Task: estimate the r2SCAN result for ScTi2Pd9 [P4/mmm].
Answer: plasma frequency 3.26 eV, Fermi-surface rms average of v_F 6.39 ×10⁵ m/s, ρλ 31.2 ×10⁻¹⁶ Ω m², plasma frequency along the direction where it is lowest 3.13 eV, largest intraband plasma frequency 3.32 eV and ρ × λ (best axis) 30.5 ×10⁻¹⁶ Ω m²

Q: What does r2SCAN give for In4 Mg5 Sn1 [P4/mmm]?
A: The formation energy from the elements is -0.13 eV/atom.

Task: estimate the r2SCAN+rVV10 result for Ga1 Na3 Se3 [P2_1/c].
Answer: B/G 2.46, longitudinal wave velocity 3.28 km s⁻¹, shear sound velocity 1.69 km s⁻¹, mean sound velocity v_m 1.89 km s⁻¹, Debye temperature (Θ_D) 193 K and minimum lattice thermal conductivity 0.44 W/(m K)

Q: What does r2SCAN give for Y2MnRh3Ge4 [P-4m2]?
A: The net magnetization is 0.00 μB/atom.

Q: What does r2SCAN give for NdFe4Al8 [I4/mmm]?
A: The plasma frequency is 3.79 eV, the Fermi-surface rms average of v_F is 3.91 ×10⁵ m/s, the ρλ is 15.6 ×10⁻¹⁶ Ω m², the plasma frequency along the direction where it is lowest is 3.06 eV, the largest intraband plasma frequency is 4.11 eV and the ρ × λ (best axis) is 13.3 ×10⁻¹⁶ Ω m².

Task: estimate the r2SCAN+U result for CaGa2VO6 [C2/c].
Answer: O 2p electron count per atom (filled states) 5.0 and mean energy of the filled oxygen 2p states measured from the valence band edge -3.89 eV

Task: estimate the r2SCAN result for Mn1 Pt1 Zn1 [Imm2].
Answer: ρ × λ (worst axis) 48.4 ×10⁻¹⁶ Ω m²

Task: estimate the r2SCAN result for Hf3FeIr2 [Cmmm].
Answer: average volume per atom 16.9 A^3/atom